Simulation summary

* KTlO2 (R-3m): a calculation of effective masses (r2SCAN on HSE06's structure, without spin-orbit coupling) hole effective mass in the lightest direction 1.52 mₑ, maximum eigenvalue of the hole effective-mass tensor 5.90 mₑ, energy separation to the next band at the valence band maximum 0.00 eV, minimum energy separation to the next conduction band for states near the CBM 4.39 eV, minimum VB1–VB2 splitting over states near the VBM 0.00 eV
* TlRbO2 (#166): a calculation of effective masses (r2SCAN on HSE06's structure, without spin-orbit coupling) hole effective mass in the lightest direction 1.54 mₑ, maximum eigenvalue of the hole effective-mass tensor 4.53 mₑ, energy separation to the next band at the valence band maximum 0.15 eV, minimum energy separation to the next conduction band for states near the CBM 4.08 eV, minimum VB1–VB2 splitting over states near the VBM 0.00 eV